{"formula": "K4OBrI", "sg": "I4mm", "xc": "SCAN+rVV10", "formation energy [eV per atom]": -1.69}